Computed values

formula	space group	case	functional	remark	result	observed
tetragonal HfVO4	P-42_1m	-	r²SCAN	-	calculated band gap 0.00 eV	-
trigonal Mn2Co3Ge	P-3m1	-	rMS-RPBEl	-	net magnetic moment 1.50 μB per atom	-
orthorhombic Ru4Ni	Immm	-	PET-OMat-S (machine-learned potential)	-	volume 13.3 Å³ per atom	-
tetragonal ErAgTe2	P-42_1m	-	PBEsol	doubtful: the run may have ended in a false, metastable or unconverged electronic or spin state	density of states within about 0.2 eV of the Fermi level 1.559 states/eV per atom; spin polarisation near the Fermi level -77.98 %; largest spin moment on one atom 2.561 μB	-
tetragonal MgCo2Sn	P4/mmm	-	MACE-MPA-0 (machine-learned potential)	-	lowest optical phonon at the zone centre (negative if imaginary) 122.8 cm⁻¹	-
alpha-lithium antimonide	-	+2.4% biaxial strain in the (0001) plane	PBEsol	-	static dielectric constant 13.1	-
GeH3BCl5NSi	P21/m	-	CHGNet 0.3.0+D3(BJ) (machine-learned potential)	-	volume 19.7 Å³ per atom	-
cubic Ba2MnNbO6	Fm-3m	spins alternating (111) planes	AM05+SOC	-	density of states within about 0.4 eV of the Fermi level 0.276 states/eV per atom; largest spin moment on one atom 3.500 μB; largest orbital moment on one atom, in size 0.014 μB	-
orthorhombic KTl3I4	Cmmm	-	PBEsol	-	shear modulus (Hill average) 6.73 GPa; Young's modulus (Hill average) 17.77 GPa; Poisson's ratio (Hill average) 0.320; longitudinal speed of sound in a polycrystal 2.090 km/s; transverse speed of sound in a polycrystal 1.076 km/s	-
monoclinic C5H3Cl2HgI2P	C2/c	-	MACE-MPA-0+D3(BJ) (machine-learned potential)	-	formation energy -0.16 eV per atom	-
tetragonal La2Pd4GaAl3	P-4m2	-	PBEsol	-	formation energy -0.84 eV per atom	-
L12 FePd3	-	at 7.5 GPa	r2SCAN-L	-	density of states within about 0.2 eV of the Fermi level 0.772 states/eV per atom; spin polarisation near the Fermi level -54.62 %; largest spin moment on one atom 3.291 μB	FePd3 (Cu3Au type, Pm-3m) at ambient pressure: ordered moment 3.1 μB (for Fe, atomically ordered, neutron diffraction)